DFT results

With HSE06, we obtain for the Cu_Co defect in L12 TaCo3 (site fraction 1/24) a substitution energy of 0.31 eV.

Calculations on the Bi_Mg defect in chalcopyrite MgGeP2 (site fraction 1/10) with SevenNet-l3i5 (machine-learned potential) yield a substitution energy of 1.70 eV.

With r2SCAN, we obtain for the Ge_Ga defect in chalcopyrite AgGaTe2 (site fraction 1/8) a substitution energy of 1.54 eV.

With WC, we obtain for Zn substituting for Au in hcp Au [P63/mmc] (1 in 36) (remark: doubtful: it includes the strain energy of another functional's geometry) a substitution energy of -0.76 eV.

With TM, we obtain for Ni substituting for Pd in HfCoPdIn [F-43m] (1 in 8) (remark: doubtful: it includes the strain energy of another functional's geometry) a substitution energy of 0.41 eV.

Calculations on the In_Sn defect in tetragonal BeAg2SnS4 [I-4, No. 82] (site fraction 1/4) with r2SCAN yield a substitution energy of 0.17 eV.

With MS-PBEl, we obtain for the Ta_Ca defect (4-fold site) in triclinic Ca5Pd2 [P-1, No. 2] (site fraction 1/20) (remark: doubtful: it includes the strain energy of another functional's geometry) a substitution energy of 2.18 eV.

Calculations on Ca substituting for Sr (site 1 of 2) in Sr8Sb5Te [I-4] (1 in 16) with LDA (remark: doubtful: it includes the strain energy of another functional's geometry) yield a substitution energy of 0.18 eV.